First-principles data

NiPd2O5 [P-3]
functional: r2SCAN+U
volume: 10.4 Å³ per atom

Sc2SnTe5 [C2/m]
functional: r2SCAN+rVV10
volume: 31.2 Å³ per atom

CaZnHf2N4 [R3m]
functional: r²SCAN
volume: 12.6 Å³ per atom

Mo2Te3 [P-1]
functional: r2SCAN+rVV10
volume: 23.2 Å³ per atom

Zn8Fe2O11 [P2]
functional: r2SCAN+U
volume: 11.7 Å³ per atom

La2NiMnO6 [R-3]
functional: r2SCAN+U
volume: 12.2 Å³ per atom

TiSn3 [Cmce], spin-unpolarized
functional: r²SCAN
volume: 25.2 Å³ per atom

HfTi2O6 [C2/c]
functional: r²SCAN
volume: 11.2 Å³ per atom

Ba2OSe [P4/nmm]
functional: r2SCAN+rVV10
volume: 29.1 Å³ per atom

FeSi3 [Cmmm]
functional: r²SCAN
volume: 13.4 Å³ per atom

ZrVTe4 [I4/mmm]
functional: r2SCAN+rVV10
volume: 26.5 Å³ per atom

LiAgGeO2 [Cm]
functional: r²SCAN
volume: 11.3 Å³ per atom

Mn3Pd [P63/mmc]
functional: r²SCAN
volume: 14.7 Å³ per atom

V2Cr3Si [P42/mmc]
functional: r²SCAN
volume: 12.0 Å³ per atom

PaFe2 [Fd-3m]
functional: r²SCAN
volume: 15.5 Å³ per atom

ZrTi2C [P3m1]
functional: r²SCAN
volume: 15.8 Å³ per atom

LaMnSbTe [P4/nmm]
functional: r2SCAN+rVV10
volume: 33.4 Å³ per atom

Zn3AlSb3 [P3]
functional: r2SCAN+rVV10
volume: 23.7 Å³ per atom

Mn2HgSn [P4/mmm]
functional: r2SCAN+rVV10
volume: 18.5 Å³ per atom

Cd4Zn7CoMo12O48 [C2]
functional: r2SCAN+U
volume: 37.1 Å³ per atom

SrNd2Cu2O6 [I4/mmm]
functional: r²SCAN
volume: 12.9 Å³ per atom

Co2Au2Se5 [C2/m]
functional: r2SCAN+rVV10
volume: 23.1 Å³ per atom

GaAl3O6 [Pc]
functional: r²SCAN
volume: 8.8 Å³ per atom

Tl2Bi2Te [R-3m]
functional: r²SCAN
volume: 36.8 Å³ per atom